According to HSE06 hybrid DFT, a Ga vacancy near the interface of Al2O3 on Ga-terminated GaAs(001) (0.8 Å into the GaAs from interface 1, the upper cation-terminated (001) face of GaAs against Al2O3, at a site bonded to 2 As + 2 O) (remark: one site in one model) has a net spin moment of the cell at charge 0 of 1 μB, a smallest O-As spacing across the vacancy for defect charge 0 of 1.80 Å and a Hirshfeld spin on the main spin-bearing atom, As, q = 0 of 0.58 μB.